Simulation summary

crystal, space group, theory, electronic permittivity, ionic permittivity, refractive index, birefringence, reflectance below the gap, electronic polarisability [Å³ per formula unit]
Sm3NS3, Pnma, r²SCAN, 6.57, 12.0, 2.56, 0.054, 0.192, 24.3